Simulation summary

We ran PBEsol+SOC on tetragonal MgFeO2 (space group P4/mmm, #123) and found that its net magnetic moment is 1.00 μB per atom.
When orthorhombic LaYAl2O6 (space group Imm2, #44) (+0.8% strain applied along the [100] axis) is calculated with r²SCAN, the lattice constant a is 5.339 Å, the lattice constant b is 7.462 Å, the lattice constant c is 5.314 Å, the density is 5.926 g/cm³, the mean distance to the nearest neighbour is 1.984 Å and the shortest distance from Al to its first shell of neighbours is 1.888 Å.